Calculated properties

rutile titania (P42/mnm), nearest-neighbor Al_Ti–Ga_Ti pair, charge -1, spin 1/2, about C1 symmetry, nucleus: Al with 6 O at 1.86 to 1.96 Å, part of the defect, 1.96 Å from the atom with the most spin / r²SCAN on HSE06 geometries (remark: this charge is never the stable one) / quadrupole coupling eQVzz/h of ²⁷Al -3.02 MHz / net spin on the atom (in its Voronoi cell) -0.007 electrons
β-gallia, nearest-neighbor F_O–V_Ga pair, Ga site with 4 O neighbours at a mean 1.84 Å and O site with 3 Ga neighbours at a mean 1.91 Å, magnetic moment 1 μ_B at q = -1 and 0 μ_B at q = -2, metastable configuration at q = -1 / HISS (remark: such values missed their lab check) / vertical emission energy if radiative (electron capture at charge -1) 1.69 eV / vertical photoionization energy (electron release from charge -2) 4.65 eV
amorphous oxide of Ga and Zn in the atomic ratio 2:1, O atom (neighbours Ga at 1.89 Å (which has 4 O), Ga at 1.91 Å (4 O), Ga at 1.92 Å (4 O), Zn at 2.41 Å (4 O)), quenched structure 7, no defects, broadening of 1 eV, energy axis shifted so the ZnO peak matches experiment / r²SCAN with half a core hole (remark: such values missed their lab check; a learned potential made the glass) / onset of the O K-edge absorption (where the cross-section reaches 0.25 Mb) 533.54 eV / centroid of the O K-edge absorption (over 528 to 548 eV) 539.06 eV / peak energy of the O K-edge absorption (1st of 3 peaks) 536.0 eV / peak energy of the O K-edge absorption (2nd of 3 peaks) 538.2 eV / peak energy of the O K-edge absorption (3rd of 3 peaks) 540.9 eV
fluorinated α-Al2O3 (0001) surface with an F coverage of 15.3 nm⁻², ligand transfer F* + TiCl4 → Cl* + TiFCl3, which hands Cl to a top Al atom (originally bonded to 3 O and 3 F; already with 1 Cl in place of as many F), 1.37 nm² surface cell / rev-vdW-DF2//r²SCAN+rVV10 (remark: not checked against measurements) / adsorption energy before reaction (negative if bound) -0.31 eV / reaction energy (from the separated reactants to the separated products, in the surface's lowest form found) 1.07 eV
ordered Hf0.5Zr0.5O2 (Pc), nearest-neighbor La_Hf–V_O pair, polar orthorhombic phase, Hf and Zr in alternate (001) planes, charge 0, spin 1/2, on the O site with 2 Hf and 1 Zr at a mean 2.11 Å, about C1 symmetry, nucleus: O with 2 Hf at 2.12 to 2.24 Å and 2 Zr at 2.15 to 2.20 Å, 2.2 Å from the atom with the most spin / hybrid DFT (HSE06) / principal ¹⁷O hyperfine value (smallest in size) -8.91 MHz / principal ¹⁷O hyperfine value (middle in size) -9.00 MHz / principal ¹⁷O hyperfine value (largest in size) -13.2 MHz / core-polarization part of the isotropic ¹⁷O hyperfine coupling 0.80 MHz
K interstitial in a-TaC, geometry-optimized from the largest cavities, site average / RPBE on r²SCAN geometries (remark: the same calculation in r2SCAN missed its lab check; a learned potential made the glass; the glass settled further at some sites; other atoms move most in some hops; single hops understate the barrier to diffusion) / barrier of the easiest single hop 2.17 eV
wurtzite BeO (P63mc), Er on Be's site / DD-RSH-CAM (remark: the carriers may be the host's own; this method missed its lab check on levels) / emission width at 300 K (hole capture at charge 0) 0.84 eV
α-cristobalite SiO2(101) at a hydroxyl coverage of 4.9 nm⁻² (one OH per silanol Si), reaction O-In(NMe2)2* + H2O → O-In(NMe2)(OH)* + HNMe2 (co-reactant's ligand exchange; following O-H* + In(NMe2)3 → O-In(NMe2)2* + HNMe2; the grafted In is bonded to one O and one OH of the surface), 1.63 nm² supercell / r²SCAN+rVV10 (remark: this method missed its lab check on barriers; a barrierless path may exist; a lower path may exist; the starting surface has a lower form) / activation barrier (from the adsorbed state) 0.15 eV / transition-state energy (relative to the separated reactants) -0.66 eV / reverse barrier (from the adsorbed products) 0.44 eV / overall barrier (largest rise from any state to a later one, desorption included) 0.92 eV
interstitial Si near the interface of Si4O5N2 on Si(001), 1.2 Å into the Si from interface 1, bonded to 1 N + 1 O + 1 Si at charge +2, bonded to 1 N + 3 Si at charge 0 / hybrid DFT (HSE06) (remark: one site in one model; this method missed its lab check) / isotropic Si-29 hyperfine coupling of the atom with the most spin (charge state +1) -656.9 MHz
clean (010) face of orthorhombic NiSi (Pnma, shortest axis b), F atom (bonded to Si of the surface) of reacted TaF5 (split into F4Ta (on Si) and F (on Si)), θ = 0.89 nm⁻² / r²SCAN ΔSCF on r²SCAN+rVV10 geometries (remark: its lab check passed, but had no case like this; the thin slab distorts; the surface is metastable, as it has a lower form; other products may be lower) / core-level F 1s binding energy (from the Fermi level, calibrated to one measured line) 685.13 eV
SiH3SiH2 adsorbed on Si-terminated Mo3Si(110) precovered with 3.0 CO per nm², 1.35 nm² cell / RPBE//rev-vdW-DF2 (remark: the same calculation in rev-vdW-DF2 missed its lab check on clean surfaces; an adsorbate has partly split) / formation energy (against SiH4(g) and H2(g)) -1.00 eV / change in adsorption energy from the clean surface (positive if weaker) 0.08 eV
Ti-atom interstitial in amorphous SiCN:H film material with hydrogen concentration of 39 at.%, charge state q = +3, electron chemical potential at midgap, average over the cells' most stable sites / DFT (r2SCAN) (remark: not checked against measurements; the glass is a bond-switching model; the glass settled further in some cells) / solution energy (against bulk Ti) 4.57 eV / solution energy (against a free Ti atom) -0.07 eV
bare Co(0001) substrate, ordered monolayer of the carboxylic acid C11H5F17O2 (R-COOH → RCOO* + ½ H2, R = 1H,1H,2H,2H-perfluorodecyl), Γ = 3.17 molecules nm⁻², 1/cell / BEEF-vdW on rev-vdW-DF2 geometries (remark: not checked against measurements; uncertain by about 0.2 μB) / change in the ferromagnetic slab's spin moment on coating 0.0 μB per molecule
bare C54-TiSi2(001), recoil ejection of Ti from the surface, out-of-plane outward kick to Ti, recoil energy 7.239 eV, surface bonds 2 Ti-Ti and 8 Ti-Si, 0.07 Å below the highest atom, 1.57 nm² cell, T 0 K, one MD run / r²SCAN molecular dynamics / gain in potential energy (at 9.79 fs) 0.82 eV / gain in potential energy (at 20.92 fs) 1.99 eV / gain in potential energy (at 33.46 fs) 3.14 eV / gain in potential energy (at 45.49 fs) 4.00 eV / gain in potential energy (at 62.5 fs) 4.97 eV / gain in potential energy (at 79.49 fs) 5.60 eV
Ir(100): cyclo[C(CH2CH3)CH2CH2CH2CH]* → cyclo[C(CH2CH3)CH2CH2CHCH]* + H* / harmonic transition-state theory on optB88-vdW//rev-vdW-DF2 (remark: the same calculation in rev-vdW-DF2 missed its lab check on barriers) / log10 of the forward rate constant in s⁻¹ (200 °C) 9.2 / log10 of the forward rate constant in s⁻¹ (300 °C) 9.9 / log10 of the forward rate constant in s⁻¹ (400 °C) 10.4 / log10 of the backward rate constant in s⁻¹ (300 °C, per site at unit coverages) 5.5 / log10 of the reaction probability per collision from the gas (300 °C) 0.0
pristine monoclinic ZrO2(-111), surface Zr atom (bonded to 6 O, and to Cl of the adsorbate; 1.3 Å below the adsorbate-free surface's top heavy atom) beside intact adsorbed AlMe2Cl, θ = 0.75 nm⁻² / r²SCAN on r²SCAN+rVV10 geometries / Bader charge of Zr (ground state) 2.63 e / Bader charge of Zr (with the core hole, counting its charge) 2.66 e
NbN (P-6m2), Cr migration by the vacancy mechanism, on Nb's site, paired with a vacancy of Nb / RPBE on r²SCAN geometries (remark: not checked against measurements; activation energies built on it missed their lab check) / migration barrier (within the (001) plane) 2.48 eV / upper bound on the migration barrier (in all three dimensions) 3.15 eV / top of the highest hop in which the guest moves (above the lowest guest-vacancy pair) 1.77 eV
reaction Al(CH3)* → Al* + CH3* on Al/Co-terminated CoAl(110) precovered with 7.7 Al(CH3) per nm², surface cell area 0.91 nm² / optB88-vdW//rev-vdW-DF2 (remark: the same calculation in rev-vdW-DF2 missed its lab check on clean surfaces' barriers; no saddle, and the path may rise further) / energy of the proposed path's top above the adsorbed reactant 2.40 eV / energy of the proposed path's top above the separately adsorbed products 0.30 eV
monoclinic hafnium dioxide, nearest-neighbor Ti_Hf–N_i pair, total spin moment of 1 μB in the +2 charge state and 0 μB in the +1 charge state / DFT (r2SCAN) / mass-weighted displacement ΔQ between the charge states (+2/+1) 3.25 amu^½ Å / largest displacement of an atom between the charge states (+2/+1) 0.48 Å
pristine amorphous InGaZnO4, reaction WF6 → WF5* + F* (dissociative adsorption), 1.16 nm² supercell / r²SCAN+rVV10 (remark: not checked against measurements; a surface atom is also pulled from its site; one patch of a glass that a learned potential made) / reaction energy (from the separated reactants to the product, at the best site found) -2.74 eV
rhombohedral LaAlO3 (R-3c), N on O's site next to N on O's site, in its lowest form at each charge / DD-r²SCAN (remark: rough, as the host's stress is far from linear; depends on the cell's size; not checked against measurements) / pressure coefficient of the transition level's height above the valence band (+4/+3) -32 meV/GPa / pressure coefficient of the transition level's depth below the conduction band (+4/+3) 24 meV/GPa
the product complex of the gas-phase protolysis Pt(NH2)3F3 + NH3 → Pt(NH2)4F2 + HF, singlet / ωB97X-D3(BJ) (remark: spin-contaminated) / entropy at 298 K and 1 bar relative to the separated reactants -134.1 J/(mol K) / F-H distance (additional bond between the two reactants) 1.41 Å / F-H Mayer bond order (additional bond between the two reactants) 0.21 / total Hirshfeld charge on the first reactant's atoms -0.31 e / magnitude of the net spin population on the first reactant's atoms 0.75
thermal ALD of nickel films on Ni(111) from Ni(CH2CHCH2)2, with H2 as the second reactant, doses: 10 Pa for 2 s then 100 Pa for 10 s, with 5 s purges / a mean-field microkinetic model on rev-vdW-DF2 (worse than guessing on published processes) (remark: this model missed its lab check; the model has no sink for the precursor's carbon, so any that stays limits growth; the precursor may go on decomposing, so the real window may end far lower; the film may be impure; by-products leave only because the model's crowding weakens their binding) / lowest temperature of the ALD window (scanned from 50 to 400 °C) 150 °C
Ni5Al3 (Cmmm), rearranged configuration of N initially on the Al site, initially on the 4j Al site, setting with a < b / RPBE + defect scattering theory (remark: not checked against measurements; a host atom left its site as it relaxed) / residual resistivity in the dilute limit (averaged over directions) 47.7 μΩ cm per at.%